Computed values

crystal	space group	case	theory	remark	lowest stable charge state [e]
zinc-blende InP	F-43m	Pd_In	DD-RSH-CAM	a charge may not be stable	-2
zinc-blende GaAs	F-43m	Fe_i	r2SCAN with HSE06 band edges	a lower state may be missing	0.00